Calculated properties

MACE-MPA-0 (machine-learned potential) predicts that orthorhombic intermetallic MgScZn3 in Cmcm has a lowest ω_opt(Γ) (< 0 if imaginary) of 54.73 cm-1.

HISS gives tetragonal Cs2TeCl4Br2 in I4/mmm a calculated band gap of 3.34 eV.